amorphous InGaZnO_x (In/Ga/Zn molar ratio 3/1/2), O atom (bonded to 3 In and 1 Zn; 2.66 Å from the defect) at an O vacancy (charge +2; the missing O was bonded to 3 In and 1 Ga; nearest metals Ga at 2.2 Å, In at 2.3 Å, In at 2.4 Å, In at 2.5 Å and Zn at 3.2 Å) / r²SCAN (remark: not checked against measurements; a learned potential made the glass; without the cell's charged background, about 0.2 eV higher per unit of positive charge; with the core hole its sign may differ) / initial-state O 1s core-level shift (CLS) from the mean O binding energy in the defect-free film: 0.49 eV / O 1s BE shift (initial state only, same atom, defective minus pristine): 0.52 eV
amorphous InGaZnO4 with a low mass density of 5.24 g cm⁻³, O atom (bonded to 2 In and 1 Zn; to 1 In and 2 Zn without the defect; 2.77 Å from the defect) at an O vacancy holding one H (charge -1; as H on metal; the missing O was bonded to 1 In and 2 Zn; nearest metals In at 1.7 Å, Zn at 1.8 Å, Zn at 1.9 Å, Zn at 2.5 Å and Zn at 3.2 Å) / r²SCAN (remark: not checked against measurements; a learned potential made the glass; metals trap two of the electrons, and in HSE06 such forms are almost never as stable as charge +1; without the cell's charged background, about 0.2 eV higher per unit of positive charge; with the core hole its sign may differ) / initial-state O 1s core-level shift (CLS) from the mean O binding energy in the defect-free film: -0.15 eV / O 1s BE shift (initial state only, same atom, defective minus pristine): 0.08 eV
amorphous InGaZnO_x (In/Ga/Zn molar ratio 5/1/3), O atom (bonded to 2 In and 1 Zn; to 2 In and 2 Zn without the defect; 2.71 Å from the defect) at an O vacancy (charge +2; the missing O was bonded to 1 Ga and 2 Zn; nearest metals Zn at 2.4 Å, Ga at 2.5 Å, Zn at 2.7 Å, Zn at 3.0 Å and Zn at 3.4 Å) / r²SCAN (remark: not checked against measurements; a learned potential made the glass; includes a lasting rearrangement of the glass; without the cell's charged background, about 0.2 eV higher per unit of positive charge; with the core hole its sign may differ) / initial-state O 1s core-level shift (CLS) from the mean O binding energy in the defect-free film: -0.17 eV / O 1s BE shift (initial state only, same atom, defective minus pristine): -0.52 eV
amorphous InGaZnO_x (In/Ga/Zn molar ratio 1/3/2), O atom (bonded to 2 Ga and 1 Zn; 2.97 Å from the defect) at an O vacancy (charge 0; the missing O was bonded to 3 Ga; nearest metals Ga at 1.4 Å, Ga at 1.7 Å, Ga at 1.9 Å, Zn at 3.5 Å and Zn at 3.5 Å) / r²SCAN (remark: not checked against measurements; a learned potential made the glass; with the core hole its sign may differ) / initial-state O 1s core-level shift (CLS) from the mean O binding energy in the defect-free film: -0.12 eV / O 1s BE shift (initial state only, same atom, defective minus pristine): -0.26 eV
amorphous InGaZnO_x (In/Ga/Zn molar ratio 2/1/1), O atom (bonded to 3 In; 3.49 Å from the defect) at interstitial H (charge +1; as a hydroxyl; nearest metals Ga at 2.3 Å, Zn at 2.5 Å, In at 2.7 Å, Ga at 2.7 Å and Zn at 2.8 Å) / r²SCAN (remark: not checked against measurements; a learned potential made the glass; without the cell's charged background, about 0.2 eV higher per unit of positive charge; with the core hole its sign may differ) / initial-state O 1s core-level shift (CLS) from the mean O binding energy in the defect-free film: -0.15 eV / O 1s BE shift (initial state only, same atom, defective minus pristine): 0.26 eV
amorphous In-Ga-O with In:Ga = 2:1, O atom (bonded to 1 In and 2 Ga; 2.73 Å from the defect) at an O vacancy holding one H (charge +1; as H on metal; the missing O was bonded to 1 In and 2 Ga; nearest metals Ga at 2.1 Å, Ga at 2.5 Å, In at 3.1 Å, Ga at 3.2 Å and Ga at 3.6 Å) / r²SCAN (remark: not checked against measurements; a learned potential made the glass; without the cell's charged background, about 0.2 eV higher per unit of positive charge; with the core hole its sign may differ) / initial-state O 1s core-level shift (CLS) from the mean O binding energy in the defect-free film: 0.32 eV / O 1s BE shift (initial state only, same atom, defective minus pristine): 0.25 eV
amorphous Ga2O3, O atom (bonded to 3 Ga; 2.82 Å from the defect) at an O vacancy (charge 0; the missing O was bonded to 4 Ga; nearest metals Ga at 1.4 Å, Ga at 2.0 Å, Ga at 2.1 Å, Ga at 2.2 Å and Ga at 3.4 Å) / r²SCAN (remark: not checked against measurements; a learned potential made the glass; with the core hole its sign may differ) / initial-state O 1s core-level shift (CLS) from the mean O binding energy in the defect-free film: 0.24 eV / O 1s BE shift (initial state only, same atom, defective minus pristine): 0.20 eV
amorphous InGaZnO_x (In/Ga/Zn molar ratio 4/2/3), O atom (bonded to 2 In and 1 Ga; 2.89 Å from the defect) at an O vacancy holding one H (charge -1; as H on metal; the missing O was bonded to 3 In; nearest metals In at 1.7 Å, In at 2.1 Å, In at 2.3 Å, Ga at 3.0 Å and Zn at 3.1 Å) / r²SCAN (remark: not checked against measurements; a learned potential made the glass; it may ionize in a larger cell; metals trap two of the electrons, and in HSE06 such forms are almost never as stable as charge +1; without the cell's charged background, about 0.2 eV higher per unit of positive charge; with the core hole its sign may differ) / initial-state O 1s core-level shift (CLS) from the mean O binding energy in the defect-free film: -0.44 eV / O 1s BE shift (initial state only, same atom, defective minus pristine): -0.07 eV